Calculated properties

- AgCuZnSnSe4 [I-4], aluminum on the tin site: DD-RSH-CAM (−/0) defect level above the top of the valence band 0.03 eV, (−/0) defect level below the bottom of the conduction band 1.03 eV
- Bi4Sb3Te [Pm], (10-1) surface, ending in Bi over BiSb2 and, on the other side, ending in SbTe over 2 Bi: r2SCAN+rVV10 average surface energy 0.37 J m⁻², azimuthally averaged mean surface stress (tensile > 0) 0.2 N/m
- TcP3 [Pnma], (011) surface, ending in P over TcP2: DFT-r2SCAN work function Φ 4.99 eV
- Bi2AsS2 [C2/m], sulfur vacancy, Wyckoff 4i, x = 0.33, y = 0, z = 0.42, growth conditions giving the defect its lowest formation energy: r2SCAN+rVV10 with HSE06 band edges defect formation energy at mid-gap 0.88 eV
- polar orthorhombic ZrO2, calcium on the zirconium site, defect formation energy minimized over growth conditions: r2SCAN with HSE06 band edges (remark: further charges may be stable) charge-state 0 formation energy (EF at the VB maximum) 3.64 eV, charge-state -1 formation energy (EF at the VB maximum) 4.63 eV, charge-state -2 formation energy (EF at the VB maximum) 5.64 eV
- BaMo2O2(P2O7)2 [P21/c]: r2SCAN+U magnetic moment per atom 0.00 Bohr magnetons per atom
- cassiterite (SnO2), aluminum-vacancy pair (Al_Sn–V_O): DFT-HSE06 (remark: shallow levels aren't counted) max. stable charge state 2 e, lowest stable net charge 1 e
- 2H-WSe2, selenium vacancy: r2SCAN+rVV10 with HSE06 band edges photoluminescence linewidth at 300 K for recombination of a valence-band hole with the defect in charge state -1 0.19 eV
- ScAl7N8 [Cm], Al on N's site, site 4b at 0.03 0.26 0.18: DFT-HSE06 (remark: further charges may be stable) emission bandwidth at 300 K for electron capture by a center of charge +3 0.51 eV
- orthorhombic Ca2Ge, (101) surface, terminated by CaGe over Ca: DFT-r2SCAN surface energy γ 0.88 J m⁻²
- C4H16I4N2O2Pb [P21/c], (100) surface, terminated by OH over H, H and H: r2SCAN+rVV10 Δz of surface H (positive away from the slab center) -0.61 angstrom, Δz of surface O (positive away from the slab center) -0.46 angstrom
- ordered Sr0.75Ca0.25O [Cmmm], oxygen vacancy, Wyckoff site 4i, x = 0, y = 0.26, z = 0: DD-RSH-CAM (remark: further charges may be stable) (+/2+) defect level above the top of the valence band 3.30 eV, (+/2+) defect level below the bottom of the conduction band 3.13 eV, (0/+) defect level above the top of the valence band 4.95 eV, (0/+) defect level below the bottom of the conduction band 1.48 eV
- rhombohedral BaBiO3 [R-3], O vacancy: r2SCAN with HSE06 band edges (remark: further charges may be stable) (0/2+) defect level above the top of the valence band 0.73 eV, (0/2+) defect level below the bottom of the conduction band 0.03 eV
- Zr5S8 [R-3m], (0001) surface, terminated by a half-occupied layer of Zr over 3 S: DFT-r2SCAN surface energy γ 0.50 J m⁻²
- LuNbO4 [P2/c], (001) surface, terminated by O over O and LuNb: DFT-r2SCAN surface energy γ 1.16 J m⁻²
- beta-ZnC2O4, nitrogen on the oxygen site, Wyckoff position 4e at (0.2, 0.2, 0.82): DFT-HSE06 (remark: further charges may be stable) (−/0) defect level above the top of the valence band 1.65 eV, (−/0) defect level below the bottom of the conduction band 3.54 eV
- PtGeSe [Pca21], antimony on the selenium site, defect formation energy minimized over growth conditions: r2SCAN with HSE06 band edges defect formation energy at mid-gap 0.87 eV
- diamond cubic Si, gadolinium substitutional: r2SCAN with HSE06 band edges non-4f unpaired-electron count for net charge +1 0.00, non-4f unpaired-electron count for net charge 0 1, non-4f unpaired-electron count for net charge -1 0.00
- Ag3SbSe2S2 [C2], selenium-on-sulfur antisite, defect formation energy minimized over growth conditions: r2SCAN+rVV10 with HSE06 band edges charge-state +2 formation energy (EF at the VB maximum) 0.69 eV, charge-state 0 formation energy (EF at the VB maximum) -0.01 eV
- Chevrel-phase Mo3S4, single silicon impurity atom: DFT-r2SCAN (remark: it replaces S; with a chemical potential of -1.47 eV for the replaced atom) solution energy relative to the elemental solute 0.92 eV
- CuAu-ordered Ga0.5Al0.5As [P-4m2], arsenic vacancy: r2SCAN with HSE06 band edges (remark: further charges may be stable) (2−/−) defect level above the top of the valence band 1.43 eV, (2−/−) defect level below the bottom of the conduction band 0.41 eV, (3−/2−) defect level above the top of the valence band 1.73 eV, (3−/2−) defect level below the bottom of the conduction band 0.12 eV
- BeCdGe2P4 [I-4], lithium on the cadmium site: DFT-HSE06 (−/0) defect level above the top of the valence band 0.04 eV, (−/0) defect level below the bottom of the conduction band 1.68 eV
- Cu2Zn0.75Fe0.25SiS4 [Pmn21], random alloy: DFT-r2SCAN alloy formation energy relative to the end members -0.1 meV/atom, alloy interaction parameter -0.004 eV per shared site, calculated density 4.02 g/cc, deviation from Vegard's law, (V − V_Vegard)/V_Vegard 0.0 %
- Ba2TmCu3O6 [P4/mmm], (102) surface, terminated by a half-occupied layer of Tm over O: DFT-r2SCAN (remark: 4f moments left out) site-projected magnetic moment of the outermost Cu atoms 0.07 Bohr magnetons